{"compound": "monoclinic BaCeI4", "space_group": "C2/c, No. 15", "method": "r2SCAN+U", "abs(m_spin) on Ce (SOC) [μ_B]": 1.38}
{"compound": "orthorhombic VAgAu4", "space_group": "Pmmm, No. 47", "method": "r2SCAN", "abs(m_spin) on V (SOC) [μ_B]": 2.31}
{"compound": "cubic NiPdPtIn", "space_group": "F-43m, No. 216", "method": "r2SCAN", "abs(m_spin) on Ni (SOC) [μ_B]": 0.68}
{"compound": "Gd3Ir", "space_group": "Pnma", "method": "r2SCAN", "abs(m_spin) on Gd (SOC) [μ_B]": 7.16, "total spin moment (SOC included) [μB per formula unit]": 22.89}
{"compound": "rhombohedral Sc3Ni8Pt", "space_group": "R3m, No. 160", "method": "r2SCAN", "abs(m_spin) on Ni (SOC) [μ_B]": 0.29, "total spin moment (SOC included) [μB per formula unit]": 1.75}
{"compound": "V5W4Mn", "space_group": "P4/mmm", "method": "r2SCAN", "abs(m_spin) on Mn (SOC) [μ_B]": 2.80, "total spin moment (SOC included) [μB per formula unit]": 0.40}
{"compound": "rhombohedral CsMn2PuBr8", "space_group": "R-3, No. 148", "method": "r2SCAN+U+rVV10", "abs(m_spin) on Mn (SOC) [μ_B]": 4.36, "abs(m_spin) on Pu (SOC) [μ_B]": 4.65}
{"compound": "tetragonal NaMnSb", "space_group": "P4/nmm, No. 129", "method": "r2SCAN", "abs(m_spin) on Mn (SOC) [μ_B]": 4.16}
{"compound": "V3AsTe3", "space_group": "P63/m", "method": "r2SCAN", "abs(m_spin) on V (SOC) [μ_B]": 1.66}
{"compound": "Ce2Hf2O7 pyrochlore", "method": "r2SCAN+U", "abs(m_spin) on Ce (SOC) [μ_B]": 0.92, "total spin moment (SOC included) [μB per formula unit]": 1.98}
{"compound": "monoclinic MnAlTeO6", "space_group": "C2/c, No. 15", "method": "r2SCAN+U", "abs(m_spin) on Mn (SOC) [μ_B]": 3.46, "total spin moment (SOC included) [μB per formula unit]": 4.00}
{"compound": "monoclinic TlCr3V2S8", "space_group": "Cm, No. 8", "method": "r2SCAN", "abs(m_spin) on Cr (SOC) [μ_B]": 2.68}